DFT results

La2Cl3I3 (space group P-6, No. 174) was studied in DFT (r2SCAN), where its elastic constant C13 equals 27.60 GPa, its elastic constant C33 equals 58.55 GPa, its elastic constant C44 equals 20.89 GPa, its Hill-averaged Poisson ratio equals 0.280, its longitudinal acoustic velocity (polycrystalline average) equals 3.217 km s⁻¹ and its polycrystalline transverse sound velocity equals 1.779 km s⁻¹.